DFT results

Within PBEsol+D3(BJ), AlPS₂Se₂ in P1 is found to have a direction-averaged hole mass mh (harmonic mean) of 0.957 m_0.

C8H7ClO2Ru in P-1 was studied in rVV10 (remark: doubtful), where its direction-averaged hole mass mh (harmonic mean) equals 6.849 m_0.

Cd₃BeS₂Te₂ in Pm (under biaxial strain of +1.5% in the (001) plane) was studied in DFT-r2SCAN, where its direction-averaged hole mass mh (harmonic mean) equals 0.300 m_0, its E_strain equals 3.135 meV/atom and its ⟨σ∥⟩ (tension positive) equals 1.362 GPa.

Within rev-vdW-DF2, SbOBr in P4/nmm (under biaxial strain of +1.5% in the (001) plane) is found to have a direction-averaged hole mass mh (harmonic mean) of 0.789 m_0, an E_strain of 4.142 meV/atom and a ⟨σ∥⟩ (tension positive) of 2.220 GPa.